Simulation summary

[PBEsol] Zr₂Ru₃PdSi₃ [Amm2, no. 38], neutral ruthenium vacancy (site 2 of 2), 36-atom supercell, referenced to the pure elements: ΔEf = 1.61 eV
[SCAN+rVV10] CaTiF6 [C2/m], (100) surface, 12.3 Å film: ionisation energy = 9.70 eV
[r2SCAN] Ca3Ni4In4 [I-43m], (001) surface, 7.7 Å film: mean NN distance = 2.663 Å, vertical distance between the film's topmost and bottommost nuclei = 7.146 Å, minimum interatomic distance = 2.414 Å
[N12] Cd₅Zn₂Se₇ [Cm, no. 8], arsenic substituting for selenium (site 1 of 7), sublattice concentration 1/21 (remark: doubtful: it includes the strain energy of another functional's geometry): substitution energy = 1.97 eV
[PBEsol] V₃Ru₂Fe₂, (0001) surface slab, roughly 12 angstroms thick, using the ordered phase's crystallographic axes (remark: doubtful): electron work function = 4.45 eV
[r2SCAN] ZrMo₂Se₄Te₂, two-dimensional crystal (remark: doubtful): electron work function = 4.91 eV
[HSE06] CaGeO₃ perovskite [Pnma, no. 62]: theoretical widest gap in the density of states around EF = 3.915 eV, theoretical gap between the highest occupied and lowest unoccupied levels = 3.915 eV
[r2SCAN] Co₈Ni [I4/mmm, no. 139], neutral nickel-on-cobalt antisite (next to 10 Co and 2 Ni), simulation box of 27 atoms: average displacement of first-nearest-neighbor atoms away from the defect site = 0.001 Å, largest host-atom relaxation distance = 0.008 Å